Calculated properties

Within PBE0-D3(BJ), the gas-phase reaction SnMe3(SH) → SnMe3 + SH is found to have a Sn-S distance to the leaving ligand in the reactant of 2.427 Å, a total Wiberg-Mayer bond order to the leaving ligand of 0.88, a relaxed force constant of the bond that breaks of 176 N/m, a Bader charge on the leaving ligand in the reactant of -0.51 e and an electronic dissociation energy to unrelaxed fragments of 336 kJ/mol.